* CH2C(O)O + O → CHC(O)O + OH reaction with all species adsorbed on Ru(10-11): rev-vdW-DF2 C-H bond length in the transition state (breaking bond) 1.45 angstrom, TS H···O distance (bond formation) 1.28 angstrom, magnitude of the imaginary frequency at the transition state in the rigid-slab approximation 1495 cm^-1, net Bader charge of the adsorbate at the transition state -1.56 e, zero-point energy correction to the forward activation energy -0.15 eV